Relaxed structures from a DFT study of an O vacancy near the interface of ZrO2/SiO2 on Si(001)

They can include metastable forms and reference structures, such as a clean host or a free molecule. Learned potentials proposed many of the starting structures, and made any amorphous part.

A periodic cell (H8O259Si244Zr66, charge +2), relaxed in HSE06:
577
Lattice="10.8885 10.8885 0 -10.8885 10.8885 0 1.0815 -0.3679 38.1182" pbc="T T T"
O 2.863 13.597 0.138
O -2.564 8.086 0.223
O -8.029 13.596 0.166
O -2.56 18.975 0.209
Si -1.434 9.25 0.313
Si -6.859 14.726 0.31
Si 4.043 14.716 0.293
Si -1.42 20.13 0.296
Si 2.008 7.041 0.411
Si -6.778 9.369 0.447
Si 4.112 9.367 0.445
Si 1.614 12.589 0.426
Si 2.018 17.921 0.396
Si 1.609 1.706 0.463
Si -3.689 6.957 0.538
Si -3.678 17.838 0.513
Si -3.382 12.672 0.622
Si 7.51 12.653 0.619
Si -1.706 14.443 0.641
Si -1.711 3.549 0.651
Si 0.247 8.137 1.58
Si 2.842 10.925 1.641
Si 0.255 19.017 1.569
Si 3.03 5.446 1.745
Si -8.046 10.923 1.652
Si -5.217 13.663 1.689
Si 5.676 13.653 1.682
Si 3.041 16.327 1.731
Si -2.573 5.369 1.828
Si -5.252 8.184 1.778
Si 5.644 8.173 1.762
Si -2.409 10.89 1.756
Si 8.494 10.88 1.75
Si -2.569 16.259 1.822
Si 0.11 2.749 1.883
Si 0.117 13.629 1.858
Si -1.099 6.781 3.024
Si -9.353 9.519 3.021
Si 1.536 9.527 3.021
Si -6.612 12.257 3.006
Si 4.276 12.254 3
Si -1.095 17.668 3.017
Si 1.562 4.149 3.094
Si -6.542 6.784 3.147
Si 4.349 6.789 3.146
Si -3.856 9.56 3.082
Si 7.038 9.551 3.07
Si 1.568 15.029 3.078
Si -1.095 1.278 3.218
Si -3.962 4.094 3.18
Si -1.092 12.172 3.211
Si -3.959 14.989 3.181
Si -7.97 8.178 4.403
Si -2.478 8.155 4.396
Si 2.92 8.183 4.403
Si -5.254 10.911 4.412
Si 5.638 10.905 4.402
Si -7.956 13.62 4.4
Si 2.935 13.619 4.396
Si -2.475 19.041 4.391
Si -2.533 2.698 4.453
Si 0.219 5.482 4.465
Si -10.621 10.825 4.517
Si 0.266 10.83 4.517
Si -2.53 13.59 4.452
Si 0.224 16.364 4.453
Si -5.239 5.457 4.557
Si -5.238 16.349 4.558
Si -1.152 4.084 5.789
Si 4.257 4.076 5.821
Si -3.827 6.827 5.825
Si 1.575 6.842 5.797
Si -6.6 9.536 5.779
Si -1.145 9.493 5.814
Si 4.292 9.538 5.777
Si -3.898 12.249 5.798
Si 6.988 12.245 5.795
Si -9.276 12.253 5.807
Si 1.613 12.255 5.806
Si -1.149 14.974 5.787
Si 4.256 14.962 5.82
Si -3.824 17.718 5.823
Si 1.574 17.726 5.793
Si -1.144 20.379 5.811
Si 0.219 2.725 7.146
Si -2.516 10.885 7.13
Si 8.374 10.885 7.125
Si 0.221 13.615 7.147
Si 2.919 16.361 7.149
Si -2.488 5.444 7.182
Si 2.919 5.472 7.151
Si -5.221 8.189 7.154
Si 0.216 8.156 7.182
Si 5.67 8.19 7.153
Si -7.93 10.902 7.177
Si 2.961 10.903 7.176
Si -5.246 13.614 7.156
Si 5.645 13.613 7.154
Si -2.487 16.334 7.18
Si 0.216 19.044 7.178
Si -1.167 1.364 8.489
Si -3.884 4.08 8.511
Si 1.566 4.116 8.5
Si -6.588 6.811 8.507
Si 4.302 6.812 8.506
Si -9.311 9.528 8.513
Si -3.854 9.546 8.513
Si 1.58 9.529 8.513
Si 7.038 9.55 8.509
Si -6.569 12.263 8.539
Si -1.167 12.254 8.49
Si 4.323 12.265 8.538
Si -3.886 14.972 8.508
Si 1.568 15.008 8.499
Si -1.135 17.699 8.548
Si -1.137 6.806 8.551
Si 2.958 2.788 9.845
Si 0.176 10.871 9.837
Si 11.064 10.872 9.84
Si 2.965 13.682 9.841
Si -5.23 5.45 9.874
Si 0.221 5.445 9.898
Si 5.656 5.451 9.875
Si -7.928 8.186 9.875
Si -2.516 8.179 9.89
Si 2.963 8.185 9.876
Si 8.378 8.186 9.885
Si -5.184 10.91 9.883
Si 5.71 10.913 9.881
Si -2.538 13.605 9.866
Si 8.354 13.6 9.869
Si 0.222 16.339 9.894
Si 1.565 1.387 11.082
Si 1.569 12.281 11.066
Si -1.199 4.096 11.205
Si -3.891 6.82 11.235
Si 1.595 6.824 11.231
Si 6.999 6.83 11.224
Si -6.517 9.531 11.216
Si 4.377 9.536 11.211
Si -1.204 14.996 11.197
Si 1.593 17.717 11.233
Si 4.32 4.109 11.278
Si -1.178 9.543 11.272
Si 9.712 9.547 11.276
Si -3.857 12.253 11.296
Si 7.034 12.251 11.303
Si 4.325 15 11.28
Si 0.17 2.662 12.439
Si -7.901 10.99 12.399
Si 2.992 11 12.384
Si 0.171 13.559 12.413
Si -2.535 5.478 12.593
Si 2.973 5.517 12.619
Si 0.226 8.181 12.583
Si -2.534 16.387 12.585
Si 2.978 16.414 12.615
Si 0.226 19.075 12.59
Si -5.193 8.175 12.661
Si 5.703 8.179 12.654
Si -2.552 10.857 12.703
Si 8.338 10.856 12.714
Si -5.205 13.63 12.665
Si 5.687 13.63 12.669
Si 1.524 4.05 13.711
Si -9.2 9.62 13.728
Si 1.69 9.628 13.703
Si 1.518 14.949 13.685
Si -6.603 12.218 13.939
Si -1.1 12.238 13.911
Si 4.28 12.226 13.936
Si 9.784 12.228 13.942
Si -3.86 4.131 14.037
Si -1.147 6.835 13.958
Si -3.865 15.038 14.012
Si -1.154 17.742 13.966
Si -6.62 6.907 14.083
Si 4.277 6.907 14.065
Si -3.872 9.492 14.168
Si 7.017 9.489 14.176
Si 2.608 13.44 15.049
Si 0.573 0.199 15.137
Si 2.616 2.53 15.067
Si 0.045 5.183 15.083
Si 0.577 11.102 15.106
Si 0.054 16.089 15.065
Si -2.164 2.979 15.222
Si -7.595 8.784 15.202
Si 3.3 8.783 15.163
Si -5.784 10.414 15.236
Si 5.1 10.418 15.224
Si -2.156 13.894 15.166
Si -5.003 5.759 15.353
Si 5.883 5.764 15.352
Si -2.638 7.868 15.498
Si 8.247 7.872 15.531
O 1.571 1.399 15.624
O 1.569 12.303 15.612
O -1.044 4.089 15.707
O -1.04 14.996 15.671
O -3.814 6.784 15.788
O 7.074 6.78 15.808
H 0.829 5.802 16.174
H 0.834 16.697 16.166
O 3.034 3.382 16.395
O 3.017 14.342 16.351
O 0.285 10.214 16.462
O -2.746 13.16 16.502
O 0.292 21.116 16.512
O 2.503 8.641 16.622
H -5.516 10.833 16.642
H 5.354 10.827 16.637
O 8.147 13.128 16.571
O 2.499 19.55 16.667
O 5.215 5.349 16.784
O 5.247 16.239 16.8
O -2 8.11 17.015
O -2.017 19.01 17.054
Si 1.276 9.345 17.417
Si 1.279 20.253 17.479
Si 2.58 3.436 17.937
Si 2.585 14.359 17.901
O -0.875 5.935 18.045
Si -2.975 13.622 18.024
O 1.078 4.062 18.111
Si 7.899 13.593 18.092
O -4.403 14.379 18.098
O 6.482 14.371 18.142
O 1.091 14.982 18.122
O -0.867 16.858 18.083
Si -1.067 7.53 18.212
O 0.382 8.227 18.156
Si -5.549 15.512 18.204
Si 5.352 15.522 18.223
O 0.361 19.152 18.216
Si -1.085 18.447 18.266
O 2.604 12.833 18.396
O 2.58 1.943 18.52
O -1.632 14.412 18.494
O -1.647 3.501 18.558
O -8.979 10.302 18.632
O 1.904 10.292 18.561
O 3.829 4.202 18.657
Si -0.381 4.528 18.672
O 3.837 15.096 18.651
Si -0.377 15.436 18.681
O -3.184 12.337 18.95
O 7.663 12.346 19.078
Si 2.011 11.691 19.328
O -4.959 5.581 19.423
O 5.908 5.56 19.41
Si -8.901 11.679 19.442
O -1.694 7.802 19.714
O 0.542 12.217 19.831
O -1.725 18.715 19.773
O 0.491 1.278 19.915
O -4.084 10.082 19.917
O 6.681 10.148 20.177
O -0.182 4.733 20.265
Si -3.253 11.433 20.257
O -0.199 15.609 20.279
Si 7.575 11.482 20.421
O 2.95 11.501 20.624
O -1.697 11.136 20.672
O 9.126 11.116 20.806
O -7.986 11.509 20.761
Si -4.557 16.075 20.925
Si -4.616 5.225 20.962
O -6.808 8.193 20.951
Zr -4.952 8.803 21.117
Si -0.386 11.943 21.105
Si -0.423 1.019 21.198
O -3.105 15.433 21.202
O -3.13 4.703 21.325
Si -1.617 8.013 21.313
Zr 6.03 8.8 21.447
Si -1.619 18.869 21.384
O 5.201 15.025 21.544
O 3.145 16.684 21.546
O -3.888 12.138 21.566
O -5.647 15.034 21.575
O 6.296 6.634 21.673
O 7.005 12.257 21.735
O 3.299 5.872 21.838
O -4.774 6.644 21.752
Zr -1.165 4.474 21.875
O -0.597 9.061 21.889
Zr -1.202 15.343 21.878
O -3.077 8.403 21.962
O 4.157 8.357 22.037
O -0.786 13.274 21.997
Si 3.189 18.241 21.997
O -0.56 19.867 21.972
O -0.849 2.375 22.069
O 7.88 8.46 22.138
O 1.738 18.86 22.109
O -1.408 6.619 22.189
O 2.727 14.118 22.172
Si 3.76 15.341 22.176
O -1.508 17.437 22.197
O 2.791 3.25 22.264
Si 3.864 4.444 22.33
O 0.542 11.257 22.275
O 0.487 0.339 22.38
O 1.558 7.738 22.355
O -5.49 10.082 22.531
Zr 2.762 11.97 22.504
Si 3.055 7.294 22.553
Zr -7.998 11.979 22.651
O 5.829 10.086 22.954
O 0.37 4.783 23.224
Zr -3.297 6.675 23.333
Zr 0.749 9.328 23.28
O 0.333 15.652 23.27
Zr 0.845 20.136 23.297
O 2.685 10.052 23.353
Zr -4.325 11.838 23.464
O 4.483 12.31 23.537
Zr -3.328 17.535 23.464
O -8.11 10.161 23.631
Zr 6.516 11.963 23.613
O 3.792 18.317 23.566
O -6.297 12.474 23.772
O 3.773 15.613 23.832
O 1.565 1.889 23.917
O -2.039 4.953 23.947
O 1.562 12.8 23.9
O 3.837 4.63 23.988
O -2.514 12.986 24.034
O -4.495 15.924 23.984
Zr -0.453 1.564 24.127
O -4.48 5.112 24.074
Zr -0.47 12.538 24.106
O -2.093 15.786 24.058
O 3.378 7.331 24.222
Zr 1.845 3.876 24.301
O 5.931 7.666 24.336
Zr -6.205 9.332 24.316
O 8.361 12.906 24.314
Zr 1.841 14.775 24.274
O -4.82 7.745 24.425
Zr 4.438 9.354 24.363
O -4.119 10.241 24.605
Zr -0.413 6.165 24.663
O -2.14 7.491 24.797
O -0.182 10.7 24.817
Zr -0.5 16.902 24.829
O 0.643 18.692 24.759
O 0.604 7.986 24.884
O 10.615 10.628 24.861
Zr 4.932 17.034 24.929
O -2.128 18.323 24.923
O 6.015 13.533 25.065
Zr -3.244 3.81 25.174
Zr 5.032 5.984 25.19
Zr -3.424 14.554 25.17
O 0.057 3.062 25.43
O 6.097 10.701 25.363
O 0.074 13.962 25.441
O 1.369 5.571 25.465
O 3.498 10.917 25.507
O -4.381 12.642 25.515
O 1.37 16.356 25.549
Zr 4.243 12.743 25.656
O -6.215 10.704 25.888
Zr -6.385 13.084 25.915
O 2.667 3.032 26.006
O -7.384 8.6 25.995
O 2.726 13.936 25.998
Zr 2.153 7.336 26.216
O -5.381 14.857 26.152
Zr 2.039 18.133 26.282
O -4.158 5.996 26.45
O 3.857 8.668 26.368
O -1.127 5.956 26.53
O 6.76 6.098 26.459
O 3.771 16.873 26.548
O -2.239 9.762 26.556
Zr -4.07 10.641 26.618
O 3.699 6.003 26.705
O -1.061 16.8 26.729
Zr -2.547 7.629 26.789
O 8.535 9.748 26.782
O 1.547 0.659 26.887
Zr 8.333 7.49 26.931
Zr -0.292 10.329 26.902
Zr 10.451 10.352 26.946
O -3.108 3.616 27.139
O -2.922 14.544 27.066
O 1.21 19.93 27.109
O 1.44 9.109 27.176
Zr -7.848 10.31 27.169
O 1.618 11.622 27.229
O -0.906 12.246 27.153
Zr 0.967 2.586 27.28
Zr 6.628 10.443 27.268
O 9.967 12.288 27.25
Zr 0.964 13.516 27.339
Zr 3.186 10.305 27.435
O 4.811 12.015 27.461
O -4.376 8.816 27.563
O 6.636 8.472 27.706
O -6.603 12.157 27.681
O -0.817 8.032 27.87
O -3.751 11.967 28.143
Zr -4.4 15.685 28.083
Zr -4.181 5.143 28.249
O 1.615 6.64 28.163
O -0.93 18.708 28.2
O -0.487 3.876 28.279
O 1.934 17.672 28.274
O -0.529 14.684 28.373
O 5.02 14.764 28.372
O 2.224 3.623 28.489
O 7.234 11.971 28.463
Zr -2.052 13.235 28.493
O 2.317 14.554 28.501
Zr -0.648 5.885 28.612
O -2.617 6.315 28.646
Zr 8.917 13.362 28.6
Zr 3.445 16.285 28.642
Zr 3.292 5.316 28.651
O -6.044 14.595 28.733
O -2.882 16.951 28.741
O 4.997 9.977 28.909
Zr -0.951 16.628 28.947
O 5.137 6.26 29.04
O -5.635 6.487 28.999
O 10.591 10.249 29.044
O -0.354 10.325 29.019
O -8.091 9.581 29.053
Zr 0.701 8.546 29.227
Zr 5.631 13.064 29.194
Zr 0.78 19.315 29.187
Zr -5.381 12.71 29.34
O 2.502 9.661 29.401
O 0.865 1.78 29.542
Zr 5.78 8.084 29.507
Zr -5.085 8.457 29.506
O -3.628 14.227 29.536
O 0.883 12.729 29.601
O 7.333 14.408 29.611
O -5.563 10.496 29.703
O 3.905 12.323 30.002
O 0.015 6.942 30.219
O -7.186 12.34 30.226
O 0.157 17.734 30.295
Zr 2.292 2.882 30.434
O -1.724 12.64 30.401
O 9.205 12.659 30.445
Zr 2.363 13.749 30.414
O 2.727 5.057 30.518
O -3.513 8.272 30.549
O 7.403 8.275 30.514
O 3.045 15.871 30.519
Zr -7.342 10.318 30.75
Zr 3.698 10.35 30.727
Zr -0.069 11.338 30.797
Zr 10.838 11.294 30.786
O -1.348 15.459 30.948
O -1.316 4.459 30.988
O -6.394 8.531 31.092
O 4.655 8.631 31.145
O 0.584 9.328 31.149
O 0.923 20.19 31.067
O -5.057 13.318 31.427
O 5.842 13.429 31.369
Zr -3.008 14.067 31.563
Zr 7.937 14.117 31.649
O 2.008 11.711 31.72
O 1.881 0.799 31.826
O 1.081 14.584 31.809
O 1.074 3.566 31.961
Si -3.216 8.406 32.137
Si 7.704 8.403 32.093
O 3.544 3.4 32.214
Si -0.296 4.389 32.209
Si -0.305 15.345 32.169
O -3.832 15.77 32.244
O -3.804 4.938 32.275
O 3.487 14.172 32.294
O -1.709 18.758 32.348
O 2.451 7.194 32.394
O -1.796 7.772 32.441
Zr 0.174 7.811 32.402
O 2.45 18.047 32.397
Zr 0.27 18.715 32.374
O 7.416 9.933 32.519
O -3.402 9.956 32.515
O 9.836 10.931 32.482
O -1.007 11.077 32.552
Zr 2.53 5.155 32.669
Si -6.07 13.446 32.701
Si 4.857 13.427 32.675
Zr 2.553 16.03 32.657
O 0.36 5.753 32.763
O 3.148 9.795 32.831
O -3.109 12.595 32.85
O 7.775 12.556 32.835
O 0.343 16.669 32.816
O 6.547 7.535 32.907
O -4.421 7.584 32.942
O -7.72 9.806 32.901
O 4.31 11.902 32.961
Si 8.372 11.098 33.146
Si 2.761 11.336 33.14
O -6.693 11.987 33.083
O 4.752 5.933 33.163
Zr -6.809 7.928 33.169
Zr 4.067 7.928 33.193
Si -2.493 11.146 33.169
Si -8.192 11.331 33.213
O 4.742 16.792 33.167
Si -4.502 5.929 33.306
Si 6.405 5.903 33.282
O -1.069 14.423 33.286
O -1.116 3.543 33.354
O 5.46 14.11 34.02
O -5.478 14.155 34.043
O 0.305 19.569 34.142
O 0.249 8.688 34.154
O 1.89 0.748 34.537
O 1.95 11.666 34.451
O 2.418 5.227 34.613
O 2.438 16.084 34.598
O -3.7 5.833 34.713
O -3.67 16.685 34.684
O -2.669 10.936 34.774
O 8.248 10.918 34.762
Si -0.881 14.283 34.948
Si -0.907 3.399 35.01
O 3.397 7.617 35.017
O 3.408 18.481 34.996
O 0.621 2.855 35.337
O 0.644 13.731 35.289
O -1.62 18.312 35.429
O 3.47 2.504 35.532
O -1.279 4.876 35.537
O -1.644 7.431 35.468
O 8.788 13.345 35.503
O -2.078 13.353 35.461
O 3.505 13.381 35.493
O -1.243 15.759 35.485
Si -0.166 8.122 35.608
Si 1.979 12.8 35.632
Si 5.127 13.632 35.569
Si -5.793 13.658 35.585
Si 2.443 17.322 35.646
Si -0.137 18.994 35.585
Si 1.95 1.911 35.682
Si -2.422 6.033 35.713
Si 2.425 6.455 35.665
O -4.693 12.449 35.734
O 6.2 12.403 35.728
Si -2.39 16.907 35.677
Si -3.086 12.119 35.795
Si 7.809 12.081 35.8
O 0.923 6.978 35.936
O 0.938 17.84 35.922
O -0.098 9.209 36.829
O 5.45 14.65 36.797
O -5.471 14.673 36.817
O -0.078 20.078 36.811
O 1.883 1.206 37.13
O 2.863 5.89 37.113
O 1.909 12.084 37.077
O 2.884 16.766 37.098
O -3.057 5.986 37.198
O -3.018 16.86 37.166
H 5.834 9.565 37.345
O 8.145 11.622 37.294
O -2.745 11.666 37.289
H -0.159 3.604 37.435
H -5.05 9.573 37.354
H -0.167 14.489 37.418
O -6.78 7.872 38.078
O 4.103 7.873 38.085
